AgCoF₄ (Cmmm, No. 65) by PBEsol+U (remark: not the ground state) => net moment 0.67 μB/atom
V2MnGeN (I4/mcm) by DFT (r2SCAN) => net moment 0.46 μB/atom
Co₈Sn(101) surface (I4/mmm, No. 139), slab thickness = 9.7 Å by DFT (r2SCAN) => net moment 1.63 μB/atom
NiSbO2 (C2221), (010) surface, 8.4 Å film by hybrid DFT (HSE06) => net moment 0.25 μB/atom